Simulation summary

Compound; System; Method; Remark; Result
P at the coherent Ir(111)/Ru(0001) interface; one solute atom per 0.77 nm², matched at 1:1 surface cells, rotated by 0°, Ru strained by 0.5% and 0.5%; r2SCAN; "not checked against measurements; an idealized interface, with no sites tried inside the Ru; the conductor would break within itself first"; solute segregation energy from a bulk Ir substitutional site to the Ru fracture surface (negative = favourable) -3.54 eV
Ta at the metal/ceramic-type coincidence boundary joining Ir(111) to the Si-terminated (111) face of 3C-SiC; one solute atom per 0.77 nm², matched at 4:3 surface cells, rotated by 30°, SiC strained by 1.9% and 1.9%; r2SCAN; "not checked against measurements; an idealized interface, with no sites tried inside the SiC; the conductor would break within itself first; includes a transfer of charge that parted faces wouldn't have"; surface segregation energy E_seg^surf relative to substitution in bulk Ir, solute on the SiC fracture surface (negative if bound) 3.82 eV